{"compound": "Ir4CuB3", "space_group": "Pmmm", "system": "(001) surface", "method": "RPBE", "RPBE E_ads(H₂O, molecular) [eV]": -0.14}
{"compound": "Ru₄Al₃B₂", "space_group": "P4/mmm, no. 123", "system": "(100)-oriented surface", "method": "RPBE", "RPBE E_ads(H₂O, molecular) [eV]": -0.41}
{"compound": "Ti4In2ON", "space_group": "P-3m1", "system": "(10-11) surface", "method": "RPBE", "RPBE E_ads(H₂O, molecular) [eV]": -0.50}
{"compound": "tetragonal YSi₂", "system": "(105)-oriented surface", "method": "RPBE", "RPBE E_ads(H₂O, molecular) [eV]": -0.56}
{"compound": "HfZrC2", "space_group": "R-3m", "system": "(10-14) surface", "method": "RPBE", "RPBE E_ads(H₂O, molecular) [eV]": -0.36}
{"compound": "Y₃Co", "space_group": "Pnma, no. 62", "system": "(010)-oriented surface", "method": "RPBE", "RPBE E_ads(H₂O, molecular) [eV]": -0.68}
{"compound": "beta-Mn-type Mo₃Al₂C", "system": "(110)-oriented surface", "method": "RPBE", "RPBE E_ads(H₂O, molecular) [eV]": -0.63}
{"compound": "ScNbNi₆", "space_group": "P6₃/mmc, no. 194", "system": "(0001)-oriented surface", "method": "RPBE", "RPBE E_ads(H₂O, molecular) [eV]": -0.54}
{"compound": "Fe3Co4Al", "space_group": "P4/mmm", "system": "(100) surface", "method": "RPBE", "RPBE E_ads(H₂O, molecular) [eV]": -0.18}
{"compound": "stannite-type Cu₂HgSnSe₄", "system": "(102)-oriented surface", "method": "RPBE", "RPBE E_ads(H₂O, molecular) [eV]": -0.39}
{"compound": "TaNb₂Au", "space_group": "Cmmm, no. 65", "system": "(001)-oriented surface", "method": "RPBE", "RPBE E_ads(H₂O, molecular) [eV]": -0.11}
{"compound": "ScZr₄N₅", "space_group": "I4/m, no. 87", "system": "(001)-oriented surface", "method": "RPBE", "RPBE E_ads(H₂O, molecular) [eV]": -0.30}
{"compound": "Y₁₂Ni₆Cd", "space_group": "Im-3, no. 204", "system": "(110)-oriented surface", "method": "RPBE", "RPBE E_ads(H₂O, molecular) [eV]": -0.68}
{"compound": "Ti2TaC3", "space_group": "Immm", "system": "(130) surface", "method": "RPBE", "RPBE E_ads(H₂O, molecular) [eV]": -0.32}
{"compound": "Mg₇Hg₂", "space_group": "P-3m1, no. 164", "system": "(11-20)-oriented surface", "method": "RPBE", "RPBE E_ads(H₂O, molecular) [eV]": -0.37}
{"compound": "V₂AlN", "space_group": "P6₃/mmc, no. 194", "system": "(10-10)-oriented surface", "method": "RPBE", "RPBE E_ads(H₂O, molecular) [eV]": -0.31}
{"compound": "YZr₃N₄", "space_group": "Cmmm, no. 65", "system": "(021)-oriented surface", "method": "RPBE", "RPBE E_ads(H₂O, molecular) [eV]": -0.44}
{"compound": "Ba₂Pt", "space_group": "R-3m, no. 166", "system": "(0001)-oriented surface", "method": "RPBE", "RPBE E_ads(H₂O, molecular) [eV]": -0.29}
{"compound": "GaTi₃N₂", "space_group": "P6₃/mmc, no. 194", "system": "(10-10)-oriented surface", "method": "RPBE", "RPBE E_ads(H₂O, molecular) [eV]": -0.49}
{"compound": "TiGaGe", "space_group": "Cmcm, no. 63", "system": "(010)-oriented surface", "method": "RPBE", "RPBE E_ads(H₂O, molecular) [eV]": -0.25}
{"compound": "Nb7B4C4", "space_group": "Immm", "system": "(001) surface", "method": "RPBE", "RPBE E_ads(H₂O, molecular) [eV]": -0.26}
{"compound": "Ti₂CN", "space_group": "R-3m, no. 166", "system": "(10-14)-oriented surface", "method": "RPBE", "RPBE E_ads(H₂O, molecular) [eV]": -0.29}
{"compound": "Hf3Sb", "space_group": "I-4", "system": "(110) surface", "method": "RPBE", "RPBE E_ads(H₂O, molecular) [eV]": -0.60}
{"compound": "Fe₆CoGe", "space_group": "P4/mmm, no. 123", "system": "(112)-oriented surface", "method": "RPBE", "RPBE E_ads(H₂O, molecular) [eV]": -0.14}
{"compound": "Fe₂MoAl", "space_group": "Fm-3m, no. 225", "system": "(110)-oriented surface", "method": "RPBE", "RPBE E_ads(H₂O, molecular) [eV]": -0.29}
{"compound": "W3NiB3", "space_group": "Cmcm", "system": "(130) surface", "method": "RPBE", "RPBE E_ads(H₂O, molecular) [eV]": -0.47}
{"compound": "TiN", "system": "(100)-oriented surface", "method": "RPBE", "RPBE E_ads(H₂O, molecular) [eV]": -0.21}
{"compound": "Ca2IrSi", "space_group": "R3m", "system": "(0001) surface", "method": "RPBE", "RPBE E_ads(H₂O, molecular) [eV]": -0.53}